compound  case  method  remark  log10 of the uptake rate ratio of W(110) to ZrO2 at 150 °C  log10 of the uptake rate ratio of W(110) to ZrO2 at 250 °C
bare W(110) versus hydroxylated monoclinic ZrO2(-111), with 4.5 bridging OH per nm²  initial uptake of tetrakis(dimethylamido)hafnium after the inhibitor bis(dimethylamino)dimethylsilane (100 Pa; a full layer wherever it stays), precursor at 10 Pa  transition-state theory on r2SCAN+rVV10 (no better than guessing on published processes)  this method missed its lab check on sticking probabilities; first steps on ideal surfaces, not a film's selectivity; this approach missed its lab check on selectivity; uptake on W(110) may be too high; uptake on ZrO2 may be too low  33.5  27.3